At the B2GP-PLYP-D3(BJ)//ωB97X-D3(BJ) level, the gas-phase dissociation SbH2(OtBu) → SbH2 + OtBu (remark: not checked against measurements) shows a ΔE_diss(0 K) of 2.79 eV.
At the ωB97M-V//ωB97X-D3(BJ) level, the gas-phase dissociation Co(MeCp)(chd) → Co(MeCp) + chd (chd: 1,3-cyclohexadiene) (remark: not checked against measurements) shows a ΔE_diss(0 K) of 2.34 eV.
At the B2GP-PLYP-D3(BJ)//ωB97X-D3(BJ) level, the gas-phase dissociation RuH(iPr-amd)(CO)2 → RuH(CO)2 + iPr-amd (iPr-amd: N,N'-diisopropylacetamidinato) (remark: not checked against measurements) shows a ΔE_diss(0 K) of 4.70 eV.
At the PBE0-D3(BJ)//ωB97X-D3(BJ) level, the gas-phase dissociation WOCl4(thf) → WOCl3(thf) + Cl (thf: tetrahydrofuran) (remark: not checked against measurements) shows a ΔE_diss(0 K) of 2.60 eV.
At the CCSD(T)//ωB97X-D3(BJ) level, the gas-phase dissociation YCl2(NEt2) → YCl2 + NEt2 (remark: not checked against measurements) shows a ΔE_diss(0 K) of 3.92 eV.
At the PBE0-D3(BJ)//ωB97X-D3(BJ) level, the gas-phase dissociation Se(NHMe)(NEtMe) → Se(NEtMe) + NHMe (remark: not checked against measurements) shows a ΔE_diss(0 K) of 1.92 eV.
According to r2SCAN-D4//ωB97X-D3(BJ), the gas-phase dissociation Cr(C2Me2)(CO)4 → Cr(C2Me2)(CO)3 + CO (C2Me2: 2-butyne) (remark: not checked against measurements; a ground state's spin is unsure) has a ΔE_diss(0 K) of 1.99 eV.
At the ωB97M-V//ωB97X-D3(BJ) level, the gas-phase dissociation Sc(NEtMe)2(OH) → Sc(NEtMe)(OH) + NEtMe (remark: not checked against measurements) shows a ΔE_diss(0 K) of 3.71 eV.